When a C dopant on a N site in BN in Cmc21 (under +1% of biaxial strain in the (11-20) plane, 1 in 16) is calculated with PBEsol, the substitution energy is 4.60 eV.
When a two-dimensional structure of YBr3 in C2/m (2 layers) is calculated with PBE+D3(BJ), the ionization potential (IP) is 7.41 eV.
When a Ti2FeS4(001) slab in C2/m (10.1 Å film) is calculated with SevenNet-0 (machine-learned potential), the surface energy is 1.30 J m-2.
When a two-dimensional structure of NbSeTe in P63mc (5 layers) is calculated with PBE+D3(BJ), the cleavage energy is 0.64 J m-2.